Sc2Zr5O13 [Cm]
functional: PBE
mass density: 4.36 g cm⁻³
cohesive energy of the solid: 7.39 eV atom⁻¹
measured: Sc2Zr5O13 (R-3): density 5420 kg/m³, or 5.42 g/cm³

rock-salt GeS [Fm-3m]
functional: PBE
mass density: 4.33 g cm⁻³
cohesive energy of the solid: 3.61 eV atom⁻¹
density of states at the Fermi energy: 0.00 per eV per atom
measured: GeS (Pnma): cohesive energy 715 kJ/mol (heats of formation); GeS (amorphous): density 3.31 g/cm³ (red-brown form, specific gravity)

CrRb3O4F [I4/mcm]
functional: r2SCAN
mean atomic volume: 19 Å^3/atom

ScFeZn4O7 [P3m1]
functional: r²SCAN+U
net magnetic moment μ: 0.0 μ_B/atom